| Formula | Symmetry | Theory | Result |
|---|---|---|---|
| BaC2O6Zn | R-3c | DFT (r2SCAN) | heat of formation -2.0 eV per atom |
| Mn3NiP4 | Pm | DFT (PBE) | heat of formation -0.6 eV per atom |
| ThFe2Si2 | Fmmm | DFT (r2SCAN) | max. atomic moment 1.95 Bohr magnetons; μ_0M 0.00 T; Fermi-level spin polarization magnitude 0.0 %; ferromagnetic stabilization energy relative to the lowest competing magnetic order -90 meV per magnetic atom |
| Bi2O2S | I4/mmm | HSE06+D3 | volume per atom 17 A^3/atom |
| As2CsLiSn | I-4m2 | r2SCAN+rVV10 | volume per atom 28 A^3/atom |
| Fe7InN2 | Fm-3m | DFT (r2SCAN) | calculated bandgap 0.0 eV |
| Cs2NaLaAs2 | Ibam | DFT (r2SCAN) | heat of formation -0.9 eV per atom |
| C2CaN2Ni | P2_1/m | r2SCAN+rVV10 | net magnetization 0.0 μB/atom |